DFT results

Mo3Si in Pm-3n, vacancy-mediated copper diffusion, substituting for Mo, as a complex with a vacant Mo site
functional: DFT (r2SCAN)
remark: not checked against measurements; an upper bound; activation energies built on it missed their lab check
migration barrier in all three dimensions: 2.28 eV
peak energy of the highest impurity–vacancy exchange step, measured from the most strongly bound impurity–vacancy pair: 0.90 eV

Ge(001)-(2×1):H surface, apart from the reacting sites, reaction Si3H8(g) → Si3H7* + H* (dissociative adsorption) at the two atoms of one dimer (bare Ge and bare Ge), 2.56 nm² surface cell
functional: r2SCAN+rVV10
remark: this method missed its lab check on barriers
energy barrier measured from the adsorbed state: 0.39 eV
TS energy vs. separated reactants: -0.20 eV
ΔE‡_rev: 1.79 eV
overall barrier height, largest energy difference between any state and a later, higher one: 0.39 eV

gas-phase protolysis Co(EtCp)2 + N2H4 → Co(NH2NH)(EtCp) + EtCpH, EtCpH: 1-ethylcyclopentadiene
functional: PW6B95-D3(BJ)//ωB97X-D3(BJ)
remark: the same calculation in ωB97M-V missed its lab check on transition metals' reaction enthalpies
ΔH of reaction at 298 K: 107.8 kJ mol⁻¹

the reaction SiF4* → SiF3* + F* on Si/Ti-terminated C54-TiSi2(131) (axes a < b < c)
functional: harmonic transition-state theory on optB88-vdW//rev-vdW-DF2
remark: the same calculation in rev-vdW-DF2 missed its lab check on barriers; DFT didn't follow the whole path
log10(kf/s⁻¹) at 200 °C: 10.2
log10(kf/s⁻¹) at 300 °C: 10.5
log10(kf/s⁻¹) at 400 °C: 10.8
log10 of the reverse rate constant in s⁻¹ at 300 °C, per site at unit coverages: -1.4
log10 of the reaction probability per incident gas molecule at 300 °C: -0.2